HSE run on InGa2AlAs4 (#25) finished: theoretical largest eigenvalue gap in the neighborhood of the Fermi level = 1.213 eV, theoretical energy of the lowest unoccupied state relative to the highest occupied state = 1.213 eV